Simulation summary

crystal; symmetry; functional; excess of the smallest direct bandgap over the fundamental bandgap at the DD-r2SCANH level [eV]
anti-Ruddlesden–Popper As2Ca4O; I4/mmm; DD-r2SCANH with spin-orbit coupling; 0.26
SrZrO3; R-3; DD-r2SCANH with spin-orbit coupling; 0.05